First-principles data

According to HISS, substitutional N on the C site neighboring a N interstitial defect (N_C–N_i) in 4H-SiC in P63mc (at a hexagonal (h) C lattice site, total spin moment 1 μB in the +1 charge state and 0 μB in the 0 charge state, a metastable rather than ground state in the +1 charge state) (remark: this method missed its lab check) has a charge-state transition level (+1/0) referenced to the VBM of 0.44 eV and a charge-state transition level (+1/0) under the CBM of 3.24 eV.

According to DD-r2SCAN, substitutional Nb on the Hf site neighboring substitutional Sr on the Hf site (NbHf–SrHf) in monoclinic HfO2 (most stable configuration of each charge state) (remark: the pair may not be bound; not checked against measurements) has a charge-state transition level (-2/-3) referenced to the VBM of 5.50 eV, a pressure coefficient of the (-2/-3) charge transition level with respect to the valence band edge of 39 meV/GPa and a rate of change with pressure of E_C − E_T for the (-2/-3) level of -31 meV/GPa.

At the HSE06 level, substitutional Ag on the Zr site (AgZr) in orthorhombic ZrPbO3 (remark: less sure for a partly filled d or f shell; a charge may not be stable; the host's gap is unsure) shows a charge-state transition level (0/-1) referenced to the VBM of 0.29 eV and a charge-state transition level (0/-1) under the CBM of 3.63 eV.

According to HSE06, a H interstitial defect (H_i) in molybdenite (MoS2) in P63/mmc (N↑ − N↓ equivalent to 1 μB at q = 0 and 0 μB at q = -1) has a charge-state transition level (0/-1) referenced to the VBM of 1.15 eV and a charge-state transition level (0/-1) under the CBM of 0.18 eV.

According to HSE06, Ir on Zr's site in monoclinic ZrO2 in P21/c (net spin 4 μB at charge +3 and 3 μB at charge +2) (remark: the spin is unsure; the host itself traps this carrier about as well) has a charge-state transition level (+3/+2) referenced to the VBM of 0.29 eV and a charge-state transition level (+3/+2) under the CBM of 5.00 eV.

According to HSE06, an Au interstitial defect (Au_i) in rhombohedral TiBaO3 (remark: a lower state may be missing; spin-orbit coupling matters here, and is left out; less sure for a partly filled d or f shell; the carriers may be the host's own; a charge may not be stable; the host's gap is unsure; this method missed its lab check) has a charge-state transition level (+4/+3) referenced to the VBM of 0.37 eV and a charge-state transition level (+4/+3) under the CBM of 3.79 eV.

According to HSE06, substitutional Ca on the Nb site (CaNb) in rhombohedral NbLiO3 in R3c (remark: the host's gap is unsure) has a charge-state transition level (+1/-3) referenced to the VBM of 1.73 eV and a charge-state transition level (+1/-3) under the CBM of 3.40 eV.

At the HSE06 level, Hf on Al's site next to interstitial H in α-Al2O3 in R-3c (net spin 1 μB at charge +1 and 0 μB at charge 0) (remark: one charge is never the lowest (negative U)) shows a charge-state transition level (+1/0) referenced to the VBM of 3.16 eV and a charge-state transition level (+1/0) under the CBM of 4.95 eV.

According to DD-r2SCAN, Fe on Al's site in rhombohedral LaAlO3 in R-3c (net spin 5 μB at charge 0 and 4 μB at charge -1) has a charge-state transition level (0/-1) referenced to the VBM of 4.30 eV and a charge-state transition level (0/-1) under the CBM of 1.94 eV.

According to HSE06, Mg on Ga's site next to a vacancy of Ga in beta-Ga2O3 in C2/m (on the Ga site with 4 O neighbours at a mean 1.84 Å and the Ga site with 6 O neighbours at a mean 2.00 Å, net spin 1 μB at charge +1 and 2 μB at charge 0, in a metastable form at charge +1 and 0) (remark: the same atoms are lower as another defect; may be a broken-symmetry spin state; one charge is never the lowest (negative U); the pair isn't bound at some charges) has a charge-state transition level (+1/0) referenced to the VBM of 1.10 eV and a charge-state transition level (+1/0) under the CBM of 3.11 eV.

According to r2SCAN+rVV10 with HSE06 band edges + a polaron self-interaction correction, substitutional Hf on the Cd site (HfCd) in cubic CdTe (remark: spin-orbit coupling matters here, and is left out; less sure for a partly filled d or f shell) has a charge-state transition level (+2/+1) referenced to the VBM of 1.19 eV and a charge-state transition level (+2/+1) under the CBM of 0.38 eV.

At the r2SCAN with HSE06 band edges level, N on O's site in MgZnO2 in Pmc21 (an ordered alloy, on the 2a site with 2 Mg + 2 Zn neighbours at a mean 1.98 Å) (remark: the host's gap may be too narrow; this method missed its lab check) shows a charge-state transition level (+1/0) referenced to the VBM of 0.98 eV, a charge-state transition level (+1/0) under the CBM of 2.88 eV, a charge-state transition level (0/-1) referenced to the VBM of 2.42 eV and a charge-state transition level (0/-1) under the CBM of 1.44 eV.

According to HSE06, substitutional In on the C site (InC) in Si2CN4 in Aea2 (remark: a charge may not be stable; the carriers may be the host's own; the host's gap may be too narrow; not checked against measurements) has a charge-state transition level (-1/-2) referenced to the VBM of 4.48 eV, a charge-state transition level (-1/-2) under the CBM of 1.31 eV, a charge-state transition level (-2/-3) referenced to the VBM of 4.52 eV and a charge-state transition level (-2/-3) under the CBM of 1.26 eV.

According to HSE06, substitutional Pt on the Cd site (PtCd) in wurtzite CdSe in P63mc (remark: spin-orbit coupling matters here, and is left out; less sure for a partly filled d or f shell) has a charge-state transition level (+1/0) referenced to the VBM of 0.55 eV, a charge-state transition level (+1/0) under the CBM of 1.04 eV, a charge-state transition level (0/-1) referenced to the VBM of 1.44 eV and a charge-state transition level (0/-1) under the CBM of 0.14 eV.

According to HISS, the Al–vacancy pair (AlC–VC) in diamond (C) (N↑ − N↓ equivalent to 0 μB at q = +1 and 1 μB at q = 0) (remark: this method missed its lab check) has a charge-state transition level (+1/0) referenced to the VBM of 0.87 eV and a charge-state transition level (+1/0) under the CBM of 5.15 eV.

At the HSE06 level, substitutional Te on the As site neighboring the Ga vacancy (TeAs–VGa) in CuAu-I ordered GaInAs2 in P-4m2 (ordered alloy, ground-state structure in each charge state) (remark: not checked against measurements) shows a charge-state transition level (-1/-2) referenced to the VBM of 0.35 eV, a pressure coefficient of the (-1/-2) charge transition level with respect to the valence band edge of -15 meV/GPa and a rate of change with pressure of E_C − E_T for the (-1/-2) level of 119 meV/GPa.

At the HSE06 level, As on Al's site in wurtzite AlN in P63mc (net spin 1 μB at charge -3 and 0 μB at charge -4) (remark: one charge is never the lowest (negative U); an unsure charge correction) shows a charge-state transition level (-3/-4) referenced to the VBM of 5.51 eV and a charge-state transition level (-3/-4) under the CBM of 0.08 eV.

At the HSE06 + a hydrogenic model with r2SCAN's band mass level, an Au interstitial defect (Au_i) in 3R-InSe (remark: a lower state may be missing; spin-orbit coupling matters here, and is left out; less sure for a partly filled d or f shell; this method missed its lab check) shows a charge-state transition level (+1/0) referenced to the VBM of 1.13 eV and a charge-state transition level (+1/0) under the CBM of 0.02 eV.

According to HSE06, K on Al's site in AlSb in F-43m (remark: spin-orbit coupling matters here, and is left out) has a charge-state transition level (-1/-2) referenced to the VBM of 0.96 eV and a charge-state transition level (-1/-2) under the CBM of 0.80 eV.

At the DD-r2SCAN level, an In substitutional neighboring an In substitutional (InSi–InSi) in diamond cubic Si in Fd-3m (most stable configuration of each charge state) shows a charge-state transition level (0/-1) referenced to the VBM of 0.74 eV, a pressure coefficient of the (0/-1) charge transition level with respect to the valence band edge of -2 meV/GPa and a rate of change with pressure of E_C − E_T for the (0/-1) level of -15 meV/GPa.

According to HSE06, substitutional Ti on the As site (TiAs) in alpha-As2Te3 (Wyckoff letter i, multiplicity 4, bonded to 6 Te, mean bond length 2.87 Å) (remark: spin-orbit coupling matters here, and is left out; less sure for a partly filled d or f shell; this method missed its lab check) has a charge-state transition level (+1/0) referenced to the VBM of 0.31 eV and a charge-state transition level (+1/0) under the CBM of 0.42 eV.

At the HSE06 on r2SCAN geometries level, one Ir interstitial in carbon-doped oxide (SiCOH) with one in four bridges being CH2 (ground-state site in each structural model, averaged over models) (remark: not checked against measurements; the glass is a bond-switching model; an electronic state is unsure; inside a band) shows a charge-state transition level (+3/+2) referenced to the VBM of -0.56 eV and a charge-state transition level (+2/+1) referenced to the VBM of -0.09 eV.

According to DD-r2SCAN, substitutional Mg on the Sc site (MgSc) in cubic Sc2O3 (Sc site in a shell of 6 O, mean radius 2.12 Å, charge states 0 and -1 with net moments of 1 μB and 0 μB respectively, the 0 state being metastable) (remark: the same atoms are lower as another defect; the host itself traps this carrier about as well) has a charge-state transition level (0/-1) referenced to the VBM of 1.16 eV and a charge-state transition level (0/-1) under the CBM of 5.55 eV.

According to HSE06, Mg on B's site in BN in F-43m (in its lowest form at each charge) (remark: not checked against measurements) has a charge-state transition level (0/-1) referenced to the VBM of 0.59 eV, a pressure coefficient of the (0/-1) charge transition level with respect to the valence band edge of 1 meV/GPa and a rate of change with pressure of E_C − E_T for the (0/-1) level of 2 meV/GPa.

According to G0W0 from r2SCAN + r2SCAN relaxation energies, a B interstitial defect (B_i) in ZrSiO4 in I41/amd (remark: a lower state may be missing; the host's gap may be too narrow; not converged with the cell's size; not checked against measurements) has a charge-state transition level (+1/-1) referenced to the VBM of 5.49 eV.

According to DD-r2SCAN, substitutional Ta on the In site (TaIn) in cubic InP in F-43m (N↑ − N↓ equivalent to 1 μB at q = +1 and 2 μB at q = 0) has a charge-state transition level (+1/0) referenced to the VBM of 0.92 eV and a charge-state transition level (+1/0) under the CBM of 0.56 eV.

At the HSE06 level, interstitial Au in HfZrO4 in Cmmm (remark: a lower state may be missing; spin-orbit coupling matters here, and is left out; the carriers may be the host's own; less sure for a partly filled d or f shell; an unsure finite-size correction; the host's gap may be too narrow; this method missed its lab check) shows a charge-state transition level (+5/+3) referenced to the VBM of 0.70 eV and a charge-state transition level (+5/+3) under the CBM of 4.65 eV.

According to r2SCAN, substitutional Si on the Al site neighboring the Al vacancy (SiAl–VAl) in zincblende AlAs (most stable configuration of each charge state) (remark: the spin is unsure; not checked against measurements) has a charge-state transition level (0/-1) referenced to the VBM of 0.62 eV, a pressure coefficient of the (0/-1) charge transition level with respect to the valence band edge of -10 meV/GPa and a rate of change with pressure of E_C − E_T for the (0/-1) level of -9 meV/GPa.

At the r2SCAN level, Mn on Hf's site in HfSiO4 in I41/amd (net spin 4 μB at charge +1 and 3 μB at charge 0) (remark: the spin is unsure; this method missed its lab check) shows a charge-state transition level (+1/0) referenced to the VBM of 0.05 eV and a charge-state transition level (+1/0) under the CBM of 5.94 eV.

At the r2SCAN level, substitutional Zn on the Ga site neighboring the N vacancy (ZnGa–VN) in alpha-GaN (N↑ − N↓ equivalent to 0 μB at q = +2 and 1 μB at q = +1) (remark: one charge is never the lowest (negative U); this method missed its lab check) shows a charge-state transition level (+2/+1) referenced to the VBM of 0.38 eV and a charge-state transition level (+2/+1) under the CBM of 1.98 eV.

According to DD-RSH-CAM, a Ta interstitial defect (Ta_i) in alpha-SnO in P4/nmm (remark: an unsure finite-size correction; a lower state may be missing; spin-orbit coupling matters here, and is left out; less sure for a partly filled d or f shell; a charge may not be stable; the host's gap may be too wide; this method missed its lab check) has a charge-state transition level (+3/+2) referenced to the VBM of 0.21 eV, a charge-state transition level (+2/+1) referenced to the VBM of 0.35 eV and a charge-state transition level (+1/0) referenced to the VBM of 0.39 eV.

At the HISS level, substitutional P on the Si site neighboring substitutional Sn on the Si site (PSi–SnSi) in low quartz (SiO2) (total magnetic moment 1 μB for q = 0 and 0 μB for q = -1, metastable configuration at q = -1) (remark: this method missed its lab check) shows a charge-state transition level (0/-1) referenced to the VBM of 6.06 eV and a charge-state transition level (0/-1) under the CBM of 2.91 eV.